[vdW-DF-cx] IrB₃ (P6̄m2), neutral boron vacancy (V_B) (6-fold site), 72-atom supercell: density of electronic states g(E) within roughly 0.4 eV on either side of the Fermi level = 0.412 states/eV per atom
[r2SCAN+SOC] TiTaW₂ (P4mm): density of electronic states g(E) within roughly 0.4 eV on either side of the Fermi level = 1.038 states/eV per atom
[N12] ScHfSb (P4/nmm): density of electronic states g(E) within roughly 0.4 eV on either side of the Fermi level = 0.799 states/eV per atom
[DFT-PBEsol] L21 MnCo₂Al, iron replacing aluminum (Fe_Al), 1 out of 8: density of electronic states g(E) within roughly 0.4 eV on either side of the Fermi level = 0.626 states/eV per atom, spin polarization around the Fermi energy = 69.30 %, M_tot per cell = 37 Bohr magnetons, max. atomic spin moment ms = 2.690 Bohr magnetons
[HISS] TiAl3-type Pd3In (I4/mmm): density of electronic states g(E) within roughly 0.4 eV on either side of the Fermi level = 0.242 states/eV per atom
[r2SCAN+SOC] CuPd₇Ag₁₀ (Cm), middle impurity pair: density of electronic states g(E) within roughly 0.4 eV on either side of the Fermi level = 0.330 states/eV per atom
[r2SCAN+SOC] Ti₂TaNbAl₁₂ (P4/mmm): density of electronic states g(E) within roughly 0.4 eV on either side of the Fermi level = 0.288 states/eV per atom
[optB88-vdW] Y₂RhGa₆ (P3̄): density of electronic states g(E) within roughly 0.4 eV on either side of the Fermi level = 0.551 states/eV per atom
[DFT-r2SCAN] HfSn₇B₄N₄ (Cm): density of electronic states g(E) within roughly 0.4 eV on either side of the Fermi level = 0.249 states/eV per atom
[DFT-PBEsol] AlNbCN (P3m1), neutral niobium vacancy (V_Nb) (next to 4 C), 36-atom supercell: density of electronic states g(E) within roughly 0.4 eV on either side of the Fermi level = 0.322 states/eV per atom
[DFT-HSE06] TiRh₅ (Cmmm): density of electronic states g(E) within roughly 0.4 eV on either side of the Fermi level = 0.692 states/eV per atom
[DFT-r2SCAN] CaMgGa2 (P4/mmm), Pb substituting for Ga, 1 in 16: density of electronic states g(E) within roughly 0.4 eV on either side of the Fermi level = 0.317 states/eV per atom
[DFT-HSE06] CrTi₂MoN₄ (P3m1), tungsten replacing chromium (W_Cr), 1 out of 4: density of electronic states g(E) within roughly 0.4 eV on either side of the Fermi level = 0.415 states/eV per atom
[DFT-HSE06] Y₃NiGa₃Sn₂ (P31m): density of electronic states g(E) within roughly 0.4 eV on either side of the Fermi level = 0.387 states/eV per atom
[DFT-PBEsol] PdAu₁₄In (Amm2), neutral interstitial hydrogen (Hᵢ), 32-atom supercell: density of electronic states g(E) within roughly 0.4 eV on either side of the Fermi level = 0.290 states/eV per atom
[MS-PBEl] L12 FePd3 (Pm-3m): density of electronic states g(E) within roughly 0.4 eV on either side of the Fermi level = 0.819 states/eV per atom, spin polarization around the Fermi energy = -40.56 %, max. atomic spin moment ms = 3.464 Bohr magnetons; vs observed: ordered moment 2.72 μB (Cu3Au type, for Fe, ordered state)
[BEEF-vdW] Sr₂Pd₄Sn₃As (P4̄m2): density of electronic states g(E) within roughly 0.4 eV on either side of the Fermi level = 0.489 states/eV per atom
[DFT-PBEsol] Ca₃PdIn₃Ge₂ (P31m) (remark: doubtful: the k-mesh, or the interpolation on it, may be too coarse): density of electronic states g(E) within roughly 0.4 eV on either side of the Fermi level = 0.337 states/eV per atom
[MS-PBEl] Ti5TaIr2 (P-4m2): density of electronic states g(E) within roughly 0.4 eV on either side of the Fermi level = 1.123 states/eV per atom
[DFT-r2SCAN] BaPd₄Bi₂ (P4₂/mnm), neutral palladium antisite on the barium site (Pd_Ba), 28-atom supercell: density of electronic states g(E) within roughly 0.4 eV on either side of the Fermi level = 0.551 states/eV per atom
[rVV10] HfSe₃ (P2₁/m), lutetium replacing hafnium (Lu_Hf), 1 out of 8: density of electronic states g(E) within roughly 0.4 eV on either side of the Fermi level = 0.273 states/eV per atom
[DFT (LDA)] RbVOI₄ (C2/m): density of electronic states g(E) within roughly 0.4 eV on either side of the Fermi level = 0.465 states/eV per atom, spin polarization around the Fermi energy = 37.26 %, max. atomic spin moment ms = 0.836 Bohr magnetons
[DFT-HSE06] Ca₃FeN₃ (P6₃/m), neutral nitrogen vacancy (V_N), 28-atom supercell: density of electronic states g(E) within roughly 0.4 eV on either side of the Fermi level = 0.140 states/eV per atom, spin polarization around the Fermi energy = -7.54 %, M_tot per cell = 0.317 Bohr magnetons, max. atomic spin moment ms = 2.866 Bohr magnetons
[DFT-PBEsol] Mn₂B (I4/mcm): density of electronic states g(E) within roughly 0.4 eV on either side of the Fermi level = 0.953 states/eV per atom
[r2SCAN+SOC] PtPd₁₂In₃ (P4/mmm): density of electronic states g(E) within roughly 0.4 eV on either side of the Fermi level = 0.855 states/eV per atom
[r2SCAN+D3(BJ)-ATM+SOC] CsCl-type TiRu, niobium replacing ruthenium (Nb_Ru), 1 out of 16: density of electronic states g(E) within roughly 0.4 eV on either side of the Fermi level = 0.414 states/eV per atom
[DFT-r2SCAN] Sn₃SiGe₄ (Amm2), neutral germanium vacancy (V_Ge) (site 3 of 3), 32-atom supercell: density of electronic states g(E) within roughly 0.4 eV on either side of the Fermi level = 0.205 states/eV per atom
[OFR2] Sr2RuGa (R3m): density of electronic states g(E) within roughly 0.4 eV on either side of the Fermi level = 0.692 states/eV per atom
[DFT-HSE06] Mg₂La (P6₃/mmc): density of electronic states g(E) within roughly 0.4 eV on either side of the Fermi level = 0.812 states/eV per atom
[BEEF-vdW] Ba₄MgAg₂ (P6₃/mmc), copper replacing silver (Cu_Ag), 1 out of 12: density of electronic states g(E) within roughly 0.4 eV on either side of the Fermi level = 0.985 states/eV per atom
[optB86b-vdW] CrTaC₂ (R3̄m), manganese replacing chromium (Mn_Cr), dopant: Mn, 14.3%: density of electronic states g(E) within roughly 0.4 eV on either side of the Fermi level = 0.553 states/eV per atom, spin polarization around the Fermi energy = 26.50 %, M_tot per cell = 11.13 Bohr magnetons, max. atomic spin moment ms = 2.017 Bohr magnetons
[DFT (LDA)] Ni₆ZnGe (P4/mmm): density of electronic states g(E) within roughly 0.4 eV on either side of the Fermi level = 1.206 states/eV per atom, spin polarization around the Fermi energy = -7.26 %, max. atomic spin moment ms = 0.079 Bohr magnetons